Within DFT (r2SCAN), Li3 Pd2 Pt1 (space group P$\bar{6}$m2, hexagonal) (wavelength: 633, thickness: 10) is found to have a chroma of 2, a total solar absorptance of a smooth, flat surface of 37 %, a daylight transmission through a film of thickness 10 nm of 50 % and a bandwidth of hyperbolic dispersion of 1.46 eV.